{"formula": "FePd2Cu", "sg": "#123", "xc": "r²SCAN", "density of states within about 0.2 eV of the Fermi level [states/eV per atom]": 0.598, "mean Fermi velocity [10⁵ m/s]": 4.705, "spin polarisation near the Fermi level [%]": -58.62, "largest spin moment on one atom [μB]": 3.373}
{"formula": "(0 1 0)-oriented Ir2Al8Ge surface", "sg": "#12", "case": "21.4 Å thick layer", "xc": "rev-vdW-DF2", "density of states within about 0.2 eV of the Fermi level [states/eV per atom]": 0.295}
{"formula": "(1 0 0)-oriented V5GaAl2 surface", "sg": "#139", "case": "3.7 Å thick layer", "xc": "HISS", "density of states within about 0.2 eV of the Fermi level [states/eV per atom]": 0.627}
{"formula": "(11-20)-oriented NiAgCu2 surface", "sg": "#160", "case": "7.9 Å thick layer", "xc": "GGA-PBEsol", "density of states within about 0.2 eV of the Fermi level [states/eV per atom]": 0.624, "spin polarisation near the Fermi level [%]": -30.25, "largest spin moment on one atom [μB]": 0.485}
{"formula": "Ce2Si7", "sg": "#65", "xc": "TM", "density of states within about 0.2 eV of the Fermi level [states/eV per atom]": 0.850}
{"formula": "(1 0 0)-oriented TaGa2Al surface", "sg": "#139", "case": "15.2 Å thick layer", "xc": "GGA-PBEsol", "density of states within about 0.2 eV of the Fermi level [states/eV per atom]": 0.352}
{"formula": "Ti2In2N", "sg": "#166", "xc": "GGA-PBEsol", "density of states within about 0.2 eV of the Fermi level [states/eV per atom]": 0.539}
{"formula": "Ca3Ag2", "sg": "P4/mbm", "xc": "HSE12s", "density of states within about 0.2 eV of the Fermi level [states/eV per atom]": 0.672}
{"formula": "Zr3Ti2TaN6", "sg": "C2/m", "case": "(010) surface, 9.4 Å film", "xc": "r²SCAN+SOC", "density of states within about 0.2 eV of the Fermi level [states/eV per atom]": 0.411}
{"formula": "(0 0 1)-oriented CaNiGa4 surface", "sg": "#51", "case": "6.8 Å thick layer", "xc": "r²SCAN", "remark": "doubtful", "density of states within about 0.2 eV of the Fermi level [states/eV per atom]": 0.591}
{"formula": "(1 1 0)-oriented RuFe2Al3 surface", "sg": "#123", "case": "6.2 Å thick layer", "xc": "GGA-PBEsol", "density of states within about 0.2 eV of the Fermi level [states/eV per atom]": 1.044, "spin polarisation near the Fermi level [%]": -56.99, "largest spin moment on one atom [μB]": 1.998}
{"formula": "(10-10)-oriented MnFe surface", "sg": "#164", "case": "4.2 Å thick layer", "xc": "r²SCAN", "density of states within about 0.2 eV of the Fermi level [states/eV per atom]": 1.323, "spin polarisation near the Fermi level [%]": -6.44, "largest spin moment on one atom [μB]": 3.160}
{"formula": "(1 0 0)-oriented Hf2Rh2In surface", "sg": "#127", "case": "11.3 Å thick layer", "xc": "HSEsol", "remark": "doubtful", "density of states within about 0.2 eV of the Fermi level [states/eV per atom]": 0.376}
{"formula": "(1 1 1)-oriented AuAg3In8 surface", "sg": "#221", "case": "11.4 Å thick layer", "xc": "optB88-vdW", "remark": "doubtful", "density of states within about 0.2 eV of the Fermi level [states/eV per atom]": 0.311}
{"formula": "CrIr5", "case": "(10-10)-oriented film, t_film ≈ 12 Å, surface ∥ parent {11-20}_hex", "xc": "r²SCAN", "remark": "doubtful: a missing or small moment may come from starting with too little spin, or none", "density of states within about 0.2 eV of the Fermi level [states/eV per atom]": 1.190}
{"formula": "(1 1 0)-oriented Y2ScAg surface", "sg": "#123", "case": "4.9 Å thick layer", "xc": "r²SCAN", "density of states within about 0.2 eV of the Fermi level [states/eV per atom]": 1.425}